Computed values

Formula  Space group  Case  Functional  Remark  Result
SnGe7  #156  -  DFT-PBEsol  -  volume 24.3 Å³ per atom
aluminum nitride (AlN)  -  at 6 GPa  DFT-PBE  -  hole mass (harmonic mean over directions) 0.667 m_e
Mg3Sb2As2P2  #35  -0.5% uniaxial strain along [010]  DFT-PBEsol  -  calculated band gap 0.00 eV
PbSi3C3Sn  P3m1  -0.8% biaxial strain in the (0001) plane  r2SCAN+rVV10  doubtful: the k-mesh, or the interpolation on it, may be too coarse  density of states within about 0.2 eV of the Fermi level 0.172 states/eV per atom
Ge2SiC  #187  at 2 GPa  rev-vdW-DF2  -  volume 15.8 Å³ per atom
HgZnS2  P3m1  -  PET-OMat-S (machine-learned potential)  -  lowest optical phonon at the zone centre (negative if imaginary) 44.48 cm⁻¹
Pb4SSeTe2  Pmm2  -  optB86b-vdW  -  calculated band gap 0.47 eV
LaBiAl2O6  R32  +1.12% shear strain between [1-100] and [0001]  DFT-PBEsol  doubtful: the cells may differ in a second way, such as a distortion that only some of them made, so their differences needn't come from the stated change  hole mass (harmonic mean over directions) 1.496 m_e; energy relative to the unstrained cell -0.366 meV/atom; shear stress 0.648 GPa